Computed values

We ran PET-OMAD-S (machine-learned potential) on SiSn (space group C2/c) and found that its atomic volume is 26.5 Å^3/atom.
We ran RPBE on InBiF4 (space group Cmmm) (remark: doubtful) and found that its harmonic mean of the directional hole effective masses is 0.931 m_0.